DFT results

* Pt7Ge3Si in P-6m2: BLYP D(E) averaged from about 0.4 eV below to about 0.4 eV above EF 0.373 states/eV per atom
* Mn2Ni3AlS8 in R-3m: HISS D(E) averaged from about 0.4 eV below to about 0.4 eV above EF 0.258 states/eV per atom, spin polarization ratio near the Fermi energy -78.56 %, largest atomic spin magnetic moment 4.434 μB
* Ta2CrFe in Pm-3m: DFT (r2SCAN) (remark: doubtful: the run may have ended in a false, metastable or unconverged electronic or spin state) D(E) averaged from about 0.4 eV below to about 0.4 eV above EF 0.680 states/eV per atom, spin polarization ratio near the Fermi energy 8.13 %, largest atomic spin magnetic moment 1.520 μB, ΔE relative to the Fm-3m configuration -0.641 meV atom⁻¹
* V5Rh6Ni in Immm, -3% uniaxial deformation along [100]: BEEF-vdW D(E) averaged from about 0.4 eV below to about 0.4 eV above EF 1.039 states/eV per atom
* TiMo3S6Te2 in P3m1: rev-vdW-DF2 D(E) averaged from about 0.4 eV below to about 0.4 eV above EF 0.249 states/eV per atom
* AlIn2Sb3 in Imm2, -1% uniaxial strain along [100]: DFT (r2SCAN) D(E) averaged from about 0.4 eV below to about 0.4 eV above EF 0.322 states/eV per atom, total energy per atom referenced to zero strain 1.139 meV atom⁻¹, uniaxial stress (+ tensile, − compressive) -1.381 GPa
* LaPdSb in P6_3/mmc: DFT (r2SCAN) D(E) averaged from about 0.4 eV below to about 0.4 eV above EF 0.386 states/eV per atom
* TiW2Mo4Al in R3m, +1% uniaxial deformation along [0001]: DFT (PBEsol) D(E) averaged from about 0.4 eV below to about 0.4 eV above EF 0.832 states/eV per atom, total energy per atom referenced to zero strain 1.156 meV atom⁻¹, uniaxial stress (+ tensile, − compressive) 2.601 GPa
* Hf3ZrSb2As2 in P-3m1, biaxially strained by +3% in the (10-10) plane, cell otherwise fixed: r2SCAN-L (remark: doubtful: the average over energy may be far from the value at the Fermi level itself, and can even change the other way) D(E) averaged from about 0.4 eV below to about 0.4 eV above EF 0.333 states/eV per atom
* Sr4In4AsP3 in Pm: DFT (r2SCAN) D(E) averaged from about 0.4 eV below to about 0.4 eV above EF 0.171 states/eV per atom
* Nb2WVSe8 in Cmmm: r2SCAN+rVV10 D(E) averaged from about 0.4 eV below to about 0.4 eV above EF 0.598 states/eV per atom, spin polarization ratio near the Fermi energy 5.46 %, largest atomic spin magnetic moment 1.912 μB
* TaV2Mo3 in I4/mmm, in the TaNb2Mo3 lattice: DFT (PBEsol) D(E) averaged from about 0.4 eV below to about 0.4 eV above EF 0.967 states/eV per atom
* C14 TiCr2, -1.5% isotropic strain within the (10-10) plane: hybrid DFT (HSE06) D(E) averaged from about 0.4 eV below to about 0.4 eV above EF 0.431 states/eV per atom, total energy per atom referenced to zero strain 6.819 meV atom⁻¹, ⟨σ∥⟩ (tension positive) -5.703 GPa
* AgNiF4 in P2_1/c, ↑↑↓↓ spin order: DFT (PBEsol) D(E) averaged from about 0.4 eV below to about 0.4 eV above EF 0.582 states/eV per atom, largest atomic spin magnetic moment 1.199 μB, energy relative to the FM-initialized state 37.39 meV per Ni atom
* La2Rh2SiGeN2 in Imma: BEEF-vdW D(E) averaged from about 0.4 eV below to about 0.4 eV above EF 0.370 states/eV per atom
* MnPtNi2N in P4/mmm, parallel spins: DFT (r2SCAN) D(E) averaged from about 0.4 eV below to about 0.4 eV above EF 0.650 states/eV per atom, spin polarization ratio near the Fermi energy -29.36 %, largest atomic spin magnetic moment 3.661 μB
* Ta7Pt6 in R-3m: hybrid DFT (HSE06) D(E) averaged from about 0.4 eV below to about 0.4 eV above EF 0.496 states/eV per atom
* VSn4Te10 in P-3m1, uniaxially strained by -3% along [11-20], zero transverse strain: rVV10 D(E) averaged from about 0.4 eV below to about 0.4 eV above EF 0.752 states/eV per atom, spin polarization ratio near the Fermi energy 20.73 %, largest atomic spin magnetic moment 1.902 μB, total energy per atom referenced to zero strain 5.001 meV atom⁻¹, uniaxial stress (+ tensile, − compressive) -1.751 GPa
* W4Te3 in R-3m: r2SCAN+D3(BJ) D(E) averaged from about 0.4 eV below to about 0.4 eV above EF 0.688 states/eV per atom
* GeP2 in Pa-3: TM D(E) averaged from about 0.4 eV below to about 0.4 eV above EF 0.214 states/eV per atom
* TaPtTe5 in Cmcm, +3% biaxial strain in the (010) plane: rev-vdW-DF2 D(E) averaged from about 0.4 eV below to about 0.4 eV above EF 0.355 states/eV per atom, total energy per atom referenced to zero strain 21.24 meV atom⁻¹, ⟨σ∥⟩ (tension positive) 3.760 GPa
* MgMoN2 in P-6m2: DFT-LDA D(E) averaged from about 0.4 eV below to about 0.4 eV above EF 0.391 states/eV per atom
* HfNbTaTiC4 in P-1, -0.8% biaxial strain in the (100) plane: BEEF-vdW D(E) averaged from about 0.4 eV below to about 0.4 eV above EF 0.294 states/eV per atom
* Zn6STe5 in C2/m: DFT (PBEsol) D(E) averaged from about 0.4 eV below to about 0.4 eV above EF 0.306 states/eV per atom
* CaLaYCu6 in P6/mmm: PBEsol+U D(E) averaged from about 0.4 eV below to about 0.4 eV above EF 0.609 states/eV per atom
* Y6In3O2 in I4/mmm: hybrid DFT (HSE06) D(E) averaged from about 0.4 eV below to about 0.4 eV above EF 0.385 states/eV per atom, Voigt–Reuss–Hill shear modulus 32.47 GPa, E_VRH 84.11 GPa, C11 104.2 GPa, C12 58.08 GPa, C13 47.40 GPa
* Rb3NiO2 in P4_2/mnm, spin-unpolarized: DFT (PBEsol) D(E) averaged from about 0.4 eV below to about 0.4 eV above EF 0.928 states/eV per atom, energy with respect to the ferromagnetically initialized state 202.1 meV per Ni atom
* InSb4Te7 in P-3m1, -0.8% isotropic strain within the (0001) plane: rev-vdW-DF2 D(E) averaged from about 0.4 eV below to about 0.4 eV above EF 0.272 states/eV per atom, total energy per atom referenced to zero strain 0.579 meV atom⁻¹, ⟨σ∥⟩ (tension positive) -0.461 GPa
* Pd2Ge3Si in Aem2: DFT (r2SCAN) D(E) averaged from about 0.4 eV below to about 0.4 eV above EF 0.317 states/eV per atom
* HfNbS4 in P-3m1, +1.6% uniaxial deformation along [1-100]: SCAN D(E) averaged from about 0.4 eV below to about 0.4 eV above EF 0.358 states/eV per atom
* Fe2Rh5Si in Pbam: hybrid DFT (HSE06) D(E) averaged from about 0.4 eV below to about 0.4 eV above EF 0.310 states/eV per atom, spin polarization ratio near the Fermi energy -2.41 %, largest atomic spin magnetic moment 3.696 μB
* MgPd2 in Pnma: hybrid DFT (HSE06) D(E) averaged from about 0.4 eV below to about 0.4 eV above EF 0.180 states/eV per atom